Simulation summary

Within optB88-vdW//rev-vdW-DF2, the reaction CH3C(CH3)C(CH3)CH3* → CH3C(CH2)C(CH3)CH3* + H* on Ru(0001) (remark: the same calculation in rev-vdW-DF2 missed its lab check) is found to have an activation barrier relative to the adsorbed reactant of 0.32 eV and a transition-state energy relative to the gas-phase reactant of -0.83 eV.
Within r2SCAN+rVV10//rev-vdW-DF2, the reaction SiH2I2* → SiH2I* + I* on Si-terminated tetragonal MoSi2(112) precovered with 12.1 O per nm² (1.24 nm² cell) (remark: the same calculation in rev-vdW-DF2 missed its lab check on clean surfaces' barriers; the surface itself rearranges; the layer has a lower arrangement that the search missed; the barrier may be too high, as the path starts above the reactants' lowest state; the layer rearranges into a higher form than its reference, and a lower one may exist; may include a further rebuilding of the surface) is found to have an activation barrier relative to the adsorbed reactant of 3.40 eV and an E_a of the reverse step, with the products adsorbed apart as the reference of 3.56 eV.
HF decomposition (HF* → F* + H*) over O-modified Rh(111) with 11.9 O adatoms per nm² (1.01 nm² cell) was studied in RPBE//rev-vdW-DF2, where its activation barrier relative to the adsorbed reactant equals 1.35 eV, its E_a of the reverse step, with the products adsorbed apart as the reference equals 0.51 eV, its transition-state energy relative to the gas-phase reactant equals 1.34 eV and its transition-state destabilization relative to the clean surface, both energies referenced to the gas (positive = less stable) equals 0.58 eV.
Within rev-vdW-DF2, the reaction CH3CO* → CH2CO* + H* on Ir(111) precovered with 7.8 CO per nm² (1.03 nm² cell) (remark: this method missed its lab check on clean surfaces' barriers; the layer rearranges into a higher form than its reference, and a lower one may exist) is found to have an activation barrier relative to the adsorbed reactant of 1.28 eV, an E_a of the reverse step, with the products adsorbed apart as the reference of 0.66 eV and a transition-state destabilization relative to the clean surface, both energies referenced to the gas (positive = less stable) of 0.77 eV.
the reaction cyclo[C(CH2CH3)CH2CH2CHCH]* → EtCpH* + H* on Mo(110) (EtCpH: 1-ethylcyclopentadiene) was studied in RPBE//rev-vdW-DF2, where its activation barrier relative to the adsorbed reactant equals 0.22 eV.
scission of CH₃OH* into CH₂OH* and H* on γ-TiAl(110) terminated by Al was studied in r2SCAN+rVV10//rev-vdW-DF2 (remark: the same calculation in rev-vdW-DF2 missed its lab check; the slab's lower magnetic state isn't used), where its activation barrier relative to the adsorbed reactant equals 1.71 eV and its transition-state energy relative to the gas-phase reactant equals 0.90 eV.
the decomposition of adsorbed SiH₂OCH(CH₂N(CH₃)₂)(CH₃) to adsorbed dmap and SiH₂ on Ni-terminated δ-phase Ni₂Si(100) (lattice parameters b < a < c) (dmap: 1-dimethylamino-2-propoxide) was studied in RPBE//rev-vdW-DF2 (remark: a much lower path may exist), where its activation barrier relative to the adsorbed reactant equals 1.27 eV.